{"compound": "Al₅Ni₂RuTi₂", "space_group": "#123", "method": "GGA-PBEsol", "DOS within ~0.2 eV of E_F [states/eV per atom]": 0.609, "modulus of rigidity (Hill average) [GPa]": 75.03, "Hill-averaged Young's modulus [GPa]": 192.1, "elastic stiffness constant C11 [GPa]": 228.8, "elastic stiffness constant C12 [GPa]": 101.2, "elastic stiffness constant C13 [GPa]": 122.3}
{"compound": "Co2PtNi3", "space_group": "Amm2", "method": "r²SCAN", "DOS within ~0.2 eV of E_F [states/eV per atom]": 1.059, "spin polarization P close to the Fermi level [%]": -71.81, "modulus of rigidity (Hill average) [GPa]": 85.23, "Hill-averaged Young's modulus [GPa]": 227.1, "maximum spin magnetic moment on a single atom [Bohr magnetons]": 2.058, "Voigt-Reuss-Hill Poisson ratio ν_VRH": 0.332}
{"compound": "Nb₃Hf₂C₂N₃", "space_group": "#12", "system": "(100) facet, film thickness 4.6 Å", "method": "optB88-vdW", "DOS within ~0.2 eV of E_F [states/eV per atom]": 0.806}
{"compound": "Co₆TaSi₆", "space_group": "#191", "system": "(10-11) facet, film thickness 7.3 Å", "method": "r2SCAN+rVV10", "DOS within ~0.2 eV of E_F [states/eV per atom]": 0.624}
{"compound": "Pd₂CoHf₆", "space_group": "#38", "system": "(010) facet, film thickness 6.9 Å", "method": "GGA-PBEsol", "DOS within ~0.2 eV of E_F [states/eV per atom]": 1.052}
{"compound": "Sr₄Sb₂N", "system": "slab model of the (100) surface, thickness t ≈ 10 Å (ordered-cell indices), P substitution at the outermost Sb sites", "method": "GGA-PBEsol", "DOS within ~0.2 eV of E_F [states/eV per atom]": 1.048}
{"compound": "GaInAuCa", "space_group": "#36", "system": "(010) facet, film thickness 15.8 Å", "method": "r2SCAN-L", "DOS within ~0.2 eV of E_F [states/eV per atom]": 0.356}
{"compound": "GaNiRhMn", "space_group": "#216", "system": "(110) facet, film thickness 6.2 Å", "method": "GGA-PBEsol", "DOS within ~0.2 eV of E_F [states/eV per atom]": 0.733, "spin polarization P close to the Fermi level [%]": -6.85, "maximum spin magnetic moment on a single atom [Bohr magnetons]": 3.809}
{"compound": "Ir₈Hf", "space_group": "#139", "system": "(100) facet, film thickness 8.2 Å", "method": "TASK", "DOS within ~0.2 eV of E_F [states/eV per atom]": 1.204}
{"compound": "Al₆PdLa₂", "space_group": "#164", "system": "(10-10) facet, film thickness 5.2 Å", "method": "HISS", "remark": "doubtful", "DOS within ~0.2 eV of E_F [states/eV per atom]": 0.353}
{"compound": "pentamagnesium digallide (Mg₅Ga₂)", "space_group": "#15", "system": "(001) facet, film thickness 6.8 Å", "method": "HSE", "DOS within ~0.2 eV of E_F [states/eV per atom]": 0.289}
{"compound": "CoNi4", "space_group": "I4/m", "system": "(101) surface, 8.8 Å film", "method": "HSE", "DOS within ~0.2 eV of E_F [states/eV per atom]": 0.189, "spin polarization P close to the Fermi level [%]": 12.42, "maximum spin magnetic moment on a single atom [Bohr magnetons]": 2.241}
{"compound": "HfTiCu", "space_group": "P4/nmm", "system": "(110) surface, 4.3 Å film", "method": "HISS", "DOS within ~0.2 eV of E_F [states/eV per atom]": 0.973}
{"compound": "RuRh2Ga3", "space_group": "P-3m1", "system": "(10-10) surface, 11.0 Å film", "method": "HSEsol", "DOS within ~0.2 eV of E_F [states/eV per atom]": 0.325}
{"compound": "YGe", "space_group": "#62", "system": "(100) facet, film thickness 7.9 Å", "method": "GGA-PBEsol", "DOS within ~0.2 eV of E_F [states/eV per atom]": 0.734}
{"compound": "YB", "space_group": "#63", "system": "(100) facet, film thickness 8.8 Å", "method": "DFT-LDA", "DOS within ~0.2 eV of E_F [states/eV per atom]": 0.694}